1. bcc Fe [Im-3m], (110) surface, 5.9 Å film: MEAM (force field) surface energy 2.4 J/m2; vs expt.: Fe (δ, Im-3m): mean surface energy = 2.22 J/m² (high temperature, printed temperature unit doubtful)
2. cubic CuBC<sub>4</sub>N<sub>4</sub> [P-43m, no. 215], Cu-site Ni (Ni<sub>Cu</sub>), 1 in 4: HSE06 calculated widest gap near the Fermi level 1.746 eV, calculated gap between filled and empty levels 1.147 eV, net spin moment of the cell 1 μB, largest spin moment on one atom 1.056 μB
3. orthorhombic TiV<sub>3</sub>In<sub>2</sub> [Amm2, no. 38]: r2SCAN energy of formation 0.0 eV/atom
4. rhombohedral Ca<sub>2</sub>Pd<sub>3</sub>Zn [R-3m, no. 166], Ca-site Sr (Sr<sub>Ca</sub>), 1 in 8: r2SCAN+SOC substitution energy 0.3 eV
5. monoclinic MgCd<sub>3</sub>Zn<sub>2</sub>O<sub>6</sub> [Pm, no. 6], neutral missing Cd atom (v<sub>Cd</sub>) (site 3 of 3), 24-atom cell: r2SCAN+D4 net spin moment of the cell 1.992 μB, largest spin moment on one atom 0.615 μB
6. Sr2CuSi2O7 [P-421m], Bi substituting for Cu, 1 in 4: HSE06 calculated gap between filled and empty levels 0.106 eV, net spin moment of the cell 2 μB, largest spin moment on one atom 0.774 μB
7. ZrSnS3Se [P1]: r2SCAN+rVV10 density of states within about 0.4 eV of the Fermi level 0.118 states/eV per atom
8. tetragonal Fe<sub>4</sub>Pt [I4/m, no. 87]: MACE-MPA-0 (machine-learned potential) energy of formation -0.1 eV/atom
9. tetragonal RhNi<sub>2</sub>Zn<sub>3</sub> [P4/mmm, no. 123]: PBEsol lowest optical phonon at the zone centre (negative if imaginary) 119.6 cm⁻¹
10. trigonal Pb<sub>3</sub>SSe<sub>2</sub> [P-3m1, no. 164]: PBEsol energy of formation -0.5 eV/atom
11. hexagonal TiS<sub>2</sub> [P6<sub>3</sub>mc, no. 186], 2D sheet, 3 layers: rVV10 (remark: doubtful) ionization energy 6.0 eV
12. orthorhombic CsHO [Pnma, no. 62], (100) facet, 11.0 Å film: r2SCAN+rVV10 ionization energy 3.8 eV